Calculated properties

ruthenium monosilicide in #221, Cu diffusing by the vacancy mechanism, Si-site substitutional–vacancy pair, vacancy also on the Si site
functional: DFT-r2SCAN
remark: not checked against measurements; activation energies built on it missed their lab check
barrier to long-range 3D migration: 2.24 eV
highest saddle-point energy for solute jumps, relative to the most stable solute–vacancy pair: 2.24 eV

iridium dioxide in #136, Ta diffusing by the vacancy mechanism, Ir-site substitutional–vacancy pair, vacancy also on the Ir site
functional: optB86b-vdW on r²SCAN geometries
remark: not checked against measurements; a lower path may be missing; activation energies built on it missed their lab check
diffusion barrier along [001]: 5.26 eV
upper bound on the migration barrier for three-dimensional diffusion: 5.34 eV
highest saddle-point energy for solute jumps, relative to the most stable solute–vacancy pair: 3.36 eV

Ta4N3 in #139, Zn diffusing interstitially, rock-salt (B1) derivative with ordered vacancies
functional: optB86b-vdW on r²SCAN geometries
remark: not checked against measurements; a lower path may be missing
migration energy in the (001) plane: 4.12 eV
upper bound on the migration barrier for three-dimensional diffusion: 4.73 eV
dissolution energy of Zn at the rate-limiting saddle point (reference: bulk zinc): 8.25 eV

tungsten disilicide in #139, Ge diffusing interstitially
functional: RPBE on r²SCAN geometries
remark: not checked against measurements
migration energy in the (001) plane: 2.08 eV
barrier to long-range 3D migration: 2.80 eV

alpha-quartz GeO2 in P3121, Sb migration by the interstitial mechanism, path: the lowest for long-range travel along one line, charge +3
functional: DFT-r2SCAN
remark: not checked against measurements
migration energy: 0.86 eV

diffusion of the Al vacancy along the coincidence interface of NiAl(110) with O-terminated α-quartz SiO2(0001), coincidence-site match of 15:8 surface cells, θ = 30°, SiO2 strain 2.9%, 0.8%
functional: DFT-r2SCAN
remark: this method missed its lab check; an idealized interface
migration energy barrier in the [001] direction: 2.43 eV
migration energy barrier in the [1-10] direction: 3.06 eV
migration barrier along the easiest direction, referenced to bulk: 0.44 eV
migration barrier in the easiest direction minus the bulk's, plus the segregation energy: -0.90 eV

tungsten mononitride in #221, Cr diffusing interstitially
functional: DFT-r2SCAN
remark: not checked against measurements
barrier to long-range 3D migration: 6.16 eV
dissolution energy of Cr at the rate-limiting saddle point (reference: bulk chromium): 5.21 eV

Ti2AlC in #194, Pt diffusing interstitially
functional: PBEsol on r²SCAN geometries
remark: not checked against measurements
migration energy in the (001) plane: 0.43 eV
upper bound on the migration barrier for three-dimensional diffusion: 8.97 eV
dissolution energy of Pt at the rate-limiting saddle point (reference: bulk platinum): -0.24 eV

Ru2Al3 in #139, In diffusing by the vacancy mechanism, Ru-site substitutional–vacancy pair, vacancy also on the Ru site
functional: DFT-r2SCAN
remark: not checked against measurements; an upper bound; activation energies built on it missed their lab check
migration energy in the (001) plane: 3.41 eV
upper bound on the migration barrier for three-dimensional diffusion: 6.58 eV
highest saddle-point energy for solute jumps, relative to the most stable solute–vacancy pair: 2.39 eV

ditantalum nitride in #162, La diffusing by the vacancy mechanism, Ta-site substitutional–vacancy pair, vacancy also on the Ta site
functional: PBEsol on r²SCAN geometries
remark: not checked against measurements; activation energies built on it missed their lab check
migration energy in the (001) plane: 4.37 eV
upper bound on the migration barrier for three-dimensional diffusion: 4.70 eV
highest saddle-point energy for solute jumps, relative to the most stable solute–vacancy pair: 4.37 eV

W2C in P-31m, Zr migration by the vacancy mechanism, on W's site, paired with a vacancy of W
functional: optB86b-vdW on r²SCAN geometries
remark: not checked against measurements; activation energies built on it missed their lab check
migration energy in the (001) plane: 3.06 eV
upper bound on the migration barrier for three-dimensional diffusion: 3.16 eV
highest saddle-point energy for solute jumps, relative to the most stable solute–vacancy pair: 2.66 eV

wurtzite beryllia in #186, He diffusing interstitially, path: the lowest for long-range travel along one line, charge 0
functional: DFT-PBEsol
remark: not checked against measurements
migration energy: 1.75 eV
migration volume (positive if pressure raises the barrier): 2.2 Å^3
dE_m/dε for in-plane biaxial strain, (001) plane (ε > 0 in tension): -153 meV/%
dE_m/dε (uniaxial stress ∥ [100], tensile ε > 0): -57 meV/%